Simulation summary

crystal & system & functional & remark & isotropic ⁶⁹Ga hyperfine coupling a [MHz] & axial ⁶⁹Ga hyperfine coupling b (A∥ = a + 2b) [MHz] \\
\hline
alpha-GaN & nearest-neighbor Mn_Ga–Si_Ga pair, charge 0, spin 5/2, about Cs symmetry, nucleus: Ga with 4 N at 1.90 to 1.96 Å, 3.19 Å from the atom with the most spin, mean of 2 alike & DD-PBE0 on HSE06 geometries & the isotropic part lacks core polarization & 9.29 & 0.60 \\